{"formula": "KNbO3", "sg": "Amm2", "xc": "PBE", "mean electronic relative permittivity": 5.137, "expt.": "electronic permittivity 4.5 (single crystal, at 1060 nm, square of refractive index at 1.06 um)"}
{"formula": "KH", "sg": "Fm-3m", "xc": "LDA", "mean electronic relative permittivity": 2.925, "long-wavelength refractive index (mean over directions)": 1.710, "birefringence (extraordinary less ordinary index)": 0.000, "expt.": "refractive index 1.453 (cubic, at 589 nm)"}
{"formula": "wurtzite ZnSe", "sg": "P63mc", "xc": "PBEsol", "remark": "doubtful", "mean electronic relative permittivity": 7.288, "long-wavelength refractive index (mean over directions)": 2.700, "expt.": "ZnSe (F-43m): electronic permittivity 6.2; ZnSe (cubic, F-43m): refractive index 2.6 (single crystal, at 633 nm)"}
{"formula": "Li3SbO4", "sg": "I4/mmm", "case": "+2.4% biaxial strain in the (001) plane", "xc": "r2SCAN", "mean electronic relative permittivity": 3.914, "long-wavelength refractive index (mean over directions)": 1.978, "birefringence (extraordinary less ordinary index)": -0.066}
{"formula": "KLaSn2O6", "sg": "Amm2", "case": "keeping the KLaTi2O6 lattice", "xc": "PBEsol", "mean electronic relative permittivity": 4.166, "long-wavelength refractive index (mean over directions)": 2.041}
{"formula": "beta-Li3N", "sg": "P63/mmc", "case": "ε_biax = +0.75% in the (10-10) plane", "xc": "PBE", "mean electronic relative permittivity": 5.356, "long-wavelength refractive index (mean over directions)": 2.314, "expt.": "unstrained Li3N (P6/mmm): refractive index 2.12 (at 589 nm, only one index listed)"}
{"formula": "TiSiC2", "sg": "P63mc", "case": "on the lattice of HfSiC2", "xc": "PBEsol", "remark": "doubtful", "mean electronic relative permittivity": 13.16, "long-wavelength refractive index (mean over directions)": 3.628}
{"formula": "CaMgAsBr", "sg": "Pmm2", "xc": "PBE", "remark": "doubtful: differences from other cells or methods may come from unequal k-meshes, smearings or other settings", "mean electronic relative permittivity": 5.227, "long-wavelength refractive index (mean over directions)": 2.286}
{"formula": "HfO2", "sg": "P42/nmc", "xc": "PBEsol", "mean electronic relative permittivity": 5.133, "long-wavelength refractive index (mean over directions)": 2.266, "birefringence (extraordinary less ordinary index)": -0.105, "expt.": "HfO2 (phase not stated): electronic permittivity 4 (refractive index squared), refractive index 1.95 (infrared)"}
{"formula": "Ca2ZnN2", "sg": "I4/mmm", "xc": "PBE", "remark": "doubtful", "mean electronic relative permittivity": 6.312, "long-wavelength refractive index (mean over directions)": 2.513}
{"formula": "ordered In0.5Sc0.5N", "sg": "P3m1", "case": "under 12 GPa", "xc": "PBEsol", "remark": "doubtful", "mean electronic relative permittivity": 7.592}
{"formula": "SrTiO3", "sg": "Amm2", "case": "keeping the BaTiO3 lattice", "xc": "PBEsol", "mean electronic relative permittivity": 5.236, "long-wavelength refractive index (mean over directions)": 2.288, "expt.": "unstrained SrTiO3 (Pm-3m): refractive index 2.49 (average index); unstrained SrTiO3 (perovskite, Pm-3m): electronic permittivity 5.2"}